[HSE06 hybrid DFT] Ba2Ga3Si3In2 [C2]: calculated band gap = 0.00 eV